Calculated properties

β-Si3N4(0001) with 6.0 OH and 6.0 NH per nm², carrying the product of O-H* + Ru(EtCp)2 → O-Ru(EtCp)* + EtCpH, reaction Ru(EtCp)* + H2 → RuH* + EtCpH, 1.50 nm² cell by r2SCAN+rVV10 (remark: a structure isn't fully relaxed; the slab has a lower form) -> length of the new Ru-H bond in the product 1.55 Å
methylated amorphous SiO2 (a model of SiOCH), with 2.8 Si-CH3 and 1.4 OH per nm², carrying the product of O-H* + RuCp2 → O-Ru(C5H5)* + CpH, reaction Ru(C5H5)* + H2 → RuH* + CpH, 1.45 nm² surface unit cell by r2SCAN+rVV10 (remark: one patch of a glass that a learned potential made; the slab may have a lower form) -> length of the new Ru-H bond in the product 1.57 Å
Si(100)-(2×1), with one H on each dimer atom, carrying the product of Si-H* + RuCpEt(CO)2 → Si-RuEt(CO)2* + CpH, reaction RuEt(CO)2* + H2 → RuH(CO)2* + C2H6 (with further changes of bonds), 1.18 nm² surface unit cell by r2SCAN+rVV10 (remark: other bonds change too) -> length of the new Ru-H bond in the product 1.76 Å